Simulation summary

## Ni8CuAu (C2/m, monoclinic)
r²SCAN results
V/N: 11.4 A^3/atom

## Y4PdS2 (Cmcm, orthorhombic), neutral vacant Pd site (VPd), supercell size: 28 atoms
HISS results
average DOS within approximately ±0.4 eV of the Fermi level: 0.534 states/eV per atom

## In2GaPAs2 (P3m1, trigonal), neutral Ga-on-In antisite (GaIn) (site 1 of 4), supercell size: 48 atoms
HSE results
calculated largest gap near EF: 0.523 eV
calculated E_LUMO − E_HOMO: 0.523 eV

## LaYBC2 (I4mm, tetragonal), neutral vacant La site (VLa), 25-atom supercell, elemental reference states
SCAN+rVV10 results
remark: doubtful: it includes the strain energy of another functional's geometry
formation enthalpy: 3.24 eV

## Pt2In3 (P-3m1, trigonal), In-site Na (NaIn) (6-fold site), substitution level 1/18
r²SCAN results
lattice constant a: 4.582 Å
lattice parameter c: 5.544 Å
mean dopant-site bond length (CN = 6): 2.898 Å
relative variation of the volume per atom: 0.216 %

## SrIrRh2Ga4 (R-3m, rhombohedral), Sr-site Na (NaSr), substitution level 1/4
r²SCAN+SOC results
substitutional energy: 1.38 eV

## IrNi5Zn6 (Cmmm), (010) surface, 12.2 Å film
HSE12s results
calculated energy band gap: 0.00 eV

## CuInCrS4 (Imma, orthorhombic), Cu-site Fe (FeCu), substitution level 1/4
r²SCAN results
lattice constant a: 7.144 Å
lattice parameter b: 7.289 Å
lattice parameter c: 10.30 Å
mean dopant-site bond length (CN = 4): 2.286 Å
relative variation of the volume per atom: 0.933 %

## RbHgF2Br (P21/m), (110) surface, 11.7 Å film
HSE results
E_vac − E_CBM: 3.74 eV

## TiAl3-type Pd3In, In-site Cu (CuIn), substitution level 1/8
HSE results
remark: doubtful
substitutional energy: 2.22 eV

## TiSi3C4 (Cm, monoclinic)
r²SCAN results
E_f: -0.26 eV per atom

## GaAl3Sb4 (Cc), Zn substituting for Al (site 1 of 3), 1 in 12
BLYP results
remark: doubtful: it includes the strain energy of another functional's geometry
substitutional energy: 0.78 eV

## RbCoBiCl6(11-20) surface (P312, trigonal), 6.7 Å thick
HSE results
magnetization M: 0.33 Bohr magnetons per atom

## Y2Rh5P2 (P4/mmm, tetragonal), neutral H interstitial (H_i), supercell size: 36 atoms
GGA-PBEsol results
average DOS within approximately ±0.4 eV of the Fermi level: 0.443 states/eV per atom

## RbKMgH4 (I4mm), (100) surface, 10.1 Å film
r²SCAN+rVV10 results
calculated Eg^dir: 3.094 eV

## B3P2Sb (P3m1, trigonal), neutral vacant B site (VB) (site 5 of 6), supercell size: 48 atoms
GGA-PBEsol results
remark: doubtful
total spin moment per cell: 0.250 μB
maximum atom-resolved spin moment: 0.039 μB

## CuAl5(110) surface (Pmmm, orthorhombic), 4.5 Å thick
EAM (force field) results
specific surface energy: 0.97 J/m^2

## Fe4Pd3Pt2 (Imm2, orthorhombic)
HSE results
remark: doubtful: the cells may differ in a second way, such as a distortion that only some of them made, so their differences needn't come from the stated change
maximum atom-resolved spin moment: 3.550 μB

## TaW2Mo8 (C2/m)
PET-MAD-S 1.6 (machine-learned potential) results
E_f: -0.05 eV per atom

## Rb2HfCl6(0001) surface (R-3, rhombohedral), 11.6 Å thick
MS-PBEl results
E_vac − E_CBM: 2.46 eV

## NbCoPtAl (F222, orthorhombic)
GGA-PBEsol results
density: 10.91 g/cm³
average nearest-neighbour interatomic distance: 2.678 Å
mean interatomic distance between niobium and its 12 nearest neighbouring atoms: 2.726 Å

## Ca2Rh4Sn3Sb (C222, orthorhombic), Sn-site Bi (BiSn) (4-fold site), substitution level 1/9
MACE-MPA-0 (machine-learned potential) results
substitutional energy: 0.56 eV

## Sc3NiAl5 (P31m, trigonal), neutral Sc-on-Al antisite (ScAl) (6-fold site), supercell size: 27 atoms
HISS results
average DOS within approximately ±0.4 eV of the Fermi level: 0.297 states/eV per atom

## Fe3Al2Si3 (P-1, triclinic), Al-site Nb (NbAl) (15-fold site), substitution level 1/8
r²SCAN+rVV10 results
calculated E_LUMO − E_HOMO: 0.168 eV